monoclinic BrC₂ILa₂N₄ (space group Pm) by HISS (remark: doubtful: it includes the strain energy of another functional's geometry) → energy of mixing from LaCN2Br and LaCN2I in the P21/m structure 5.997 meV/atom